Simulation summary

Formula & Symmetry & Case & Theory & Remark & Result \\
\hline
reaction NbCp(CO)3* → Nb(CO)3* + (Cp)* on Si-terminated NbSi2(10-12) & - & - & harmonic transition-state theory on RPBE//rev-vdW-DF2 & the surface itself rearranges; the saddle has no imaginary mode on a rigid slab; the barrier may be too low, as DFT didn't follow the whole path; the barrier may be far too high, as the path may not begin at the reactant's lowest pose; DFT didn't follow the whole path & log10 of the forward rate constant in s⁻¹ at 200 °C -6.5; log10 of the forward rate constant in s⁻¹ at 300 °C -3.1; log10 of the forward rate constant in s⁻¹ at 400 °C -0.7 \\
Br⁻ formation from gas-phase InHBr⁻ by neutral loss of InH & - & - & ωB97M-V//ωB97X-D3(BJ) & not checked against measurements & reaction energy for dissociation at 0 K 1.15 eV \\
monoclinic Ni$_{13}$In$_{9}$ intermetallic & C2/m & r2SCAN structure, axes b < c < a & LAK + Boltzmann transport with a constant mean free path & the same calculation in r2SCAN missed its lab check & apparent carrier concentration from the magnitude of the mean Hall coefficient at 295 K 7.56 ×10²² cm⁻³; ratio of Hall mobility to mean free path (in nm) at 295 K 0.460 cm²/Vs \\
gas-phase dissociative electron attachment e⁻ + ZnEt(OiPr) → ZnEt + OiPr⁻ & - & - & B2GP-PLYP-D3(BJ)//ωB97X-D3(BJ) & not checked against measurements & thermochemical threshold E$_{th}$(0 K) 2.03 eV \\